Simulation summary

Ni3GaAs3 (space group Pmn21) by r2SCAN+rVV10 -> formation enthalpy -0.3 eV atom⁻¹
MgGa2SiAs4 (space group I-42m) by r2SCAN+rVV10 -> formation enthalpy -0.4 eV atom⁻¹
CoPd (space group Cmcm), (1 3 0)-oriented surface by r²SCAN -> surface formation energy 1.8 J m-2
Sr2NiIrO6 (space group C2/m) by r2SCAN+U -> bulk modulus K 151 GPa